{"formula": "Sn3Pb6Si", "sg": "R3m", "xc": "HSE06", "density of states within about 0.2 eV of the Fermi energy [states/eV per atom]": 0.178}